Calculations on SrCaZnN2 (I4mm) with AM05 yield a V/N of 17 Å3/atom.